DFT results

Crystal, Symmetry, Case, Functional, Remark, Result
ordered Sc0.5In0.125Ga0.375N, P3m1, "V(Ga)^× defect (site 2 of 3), 48-atom simulation cell, with respect to the elemental phases", BEEF-vdW, doubtful: it includes the strain energy of another functional's geometry, E_f 5.96 eV
B19 MoRh, Pmma, "(001) surface, 19.1 Å film", DFT (r2SCAN), -, work function 4.80 eV
Hf3S2Se2Te2, C2, "isolated sheet, 1 ML", HSE06+D3, -, valence band maximum below the vacuum level 5.81 eV
barium tetrafluorobromate, I-4, -, r²SCAN50, -, calculated widest band gap in the vicinity of the Fermi level 9.265 eV; calculated gap between the highest occupied and lowest unoccupied levels 9.265 eV